Simulation summary

phonons alone in PBEsol, with the spins held in order, at 300 K run on L12 MnPt3 (space group Pm-3m, cubic) finished: ρph(300 K) = 7.65 uOhm cm, electronic mean free path ℓ (300 K, phonon scattering only) = 14.0 nm
the Boltzmann equation for a metal (on r2SCAN's electron-phonon coupling, with PBEsol's spin-orbit correction) run on HfTaW3Zr (space group R3m, rhombohedral), spin-orbit: if heavy finished: ρph(300 K) = 14.55 uOhm cm, lowest principal value of ρe-ph at 300 K from r2SCAN with any correction for spin-orbit interaction = 13.58 uOhm cm, resistivity anisotropy ρ_max/ρ_min (r2SCAN, with any spin-orbit correction) = 1.25, electron λ_mfp (300 K, r2SCAN, any SOC correction applied) = 14.1 nm, Drude momentum relaxation time of electrons at 300 K in r2SCAN, with any spin-orbit coupling correction included = 23.1 fs, electrical resistivity of a square nanowire 8 nm wide at 300 K (r2SCAN, with any SOC correction) = 33.9 uOhm cm